According to PBEsol+SOC, Ga at the Zn position (Ga(Zn)) (6-fold site) in Zn2Ag (P63/mmc) (12.5% Ga-doped) (remark: doubtful: the k-mesh, or the interpolation on it, may be too coarse) has a density of states N(E) averaged over approximately E_F ± 0.4 eV of 0.188 states/eV per atom.
According to PBEsol, a neutral Ir-on-Si antisite (5-fold site) in LaIrSi3 (I4mm) (25-atom cell) has a density of states N(E) averaged over approximately E_F ± 0.4 eV of 0.347 states/eV per atom.
According to PBEsol, 211 MAX phase AlZr2C has a density of states N(E) averaged over approximately E_F ± 0.4 eV of 0.405 states/eV per atom.
At the PBE+D3(BJ) level, neutral Se on the Te site (Se(Te)) (site 2 of 2) in Hf2SSeTe2 (Cm) (36-atom supercell) shows a density of states N(E) averaged over approximately E_F ± 0.4 eV of 0.176 states/eV per atom.
According to PBEsol, B2 CoAl (remark: doubtful) has a density of states N(E) averaged over approximately E_F ± 0.4 eV of 0.427 states/eV per atom.
According to PBEsol, NiRuGe4 (R-3m) has a density of states N(E) averaged over approximately E_F ± 0.4 eV of 0.459 states/eV per atom.
At the AM05 level, a neutral Si vacancy (site 3 of 6) in Si2CGe (P3m1) (36-atom cell) shows a density of states N(E) averaged over approximately E_F ± 0.4 eV of 0.205 states/eV per atom.
According to r2SCAN, O at the N position (O(N)) (site 3 of 4) in Zr2Hf5N7 (C2/m) (14.3% O-doped) has a density of states N(E) averaged over approximately E_F ± 0.4 eV of 0.311 states/eV per atom.
At the PBEsol level, Al substituting for Sn in β-Sn (I41/amd) (3.12% Al) shows a density of states N(E) averaged over approximately E_F ± 0.4 eV of 0.491 states/eV per atom.
At the r2SCAN level, neutral Ga on the Lu site (Ga(Lu)) in L12 Ga3Lu (32-atom supercell) shows a density of states N(E) averaged over approximately E_F ± 0.4 eV of 0.328 states/eV per atom.
At the PBE level, NbTaCN (P3m1) shows a density of states N(E) averaged over approximately E_F ± 0.4 eV of 0.485 states/eV per atom.
At the PBEsol level, Pd6Au3In2Bi (Fmmm) shows a density of states N(E) averaged over approximately E_F ± 0.4 eV of 0.389 states/eV per atom.
According to PBE, TiTaB4 (P6/mmm) has a density of states N(E) averaged over approximately E_F ± 0.4 eV of 0.244 states/eV per atom.
According to PBEsol, Cu2CdSnO4 (P312) (remark: doubtful) has a density of states N(E) averaged over approximately E_F ± 0.4 eV of 0.170 states/eV per atom.
At the r2SCAN level, B substituting for N (next to 3 Hf and 3 Zr) in HfZr3N4 (P-6m2) (1 in 16) shows a density of states N(E) averaged over approximately E_F ± 0.4 eV of 0.258 states/eV per atom.
At the PBE level, Zr at the W position (Zr(W)) in MoW2Si6 (Fmmm) (1 of 6 replaced) shows a density of states N(E) averaged over approximately E_F ± 0.4 eV of 0.214 states/eV per atom.
According to PBE, Al5InAs6 (P-3m1) has a density of states N(E) averaged over approximately E_F ± 0.4 eV of 0.301 states/eV per atom.
At the SCAN level, TaSiC2 (P3m1) shows a density of states N(E) averaged over approximately E_F ± 0.4 eV of 0.225 states/eV per atom.
At the PBE level, MoCo2 (I41/amd) (under -1.2% of biaxial strain in the (001) plane) shows a density of states N(E) averaged over approximately E_F ± 0.4 eV of 1.513 states/eV per atom, a spin polarization near the Fermi level of -18.34 % and a maximum site-projected spin moment of 0.669 Bohr magnetons.
According to WC, a neutral Cs monovacancy (V(Cs)) in C15 Bi2Cs (24-atom supercell) (remark: doubtful) has a density of states N(E) averaged over approximately E_F ± 0.4 eV of 0.385 states/eV per atom.
At the PBE level, TiNbCa2O6 (P4/mmm) shows a density of states N(E) averaged over approximately E_F ± 0.4 eV of 0.210 states/eV per atom.
According to PBEsol, Au at the Ni position (Au(Ni)) in Ni2Co3Si10 (R-3m) (25% Au-doped) has a density of states N(E) averaged over approximately E_F ± 0.4 eV of 0.262 states/eV per atom.
At the LDA level, Ru2NbTi (Fm-3m) shows a density of states N(E) averaged over approximately E_F ± 0.4 eV of 0.871 states/eV per atom.
According to PBEsol, Zr3N2 (R-3c) has a density of states N(E) averaged over approximately E_F ± 0.4 eV of 0.455 states/eV per atom.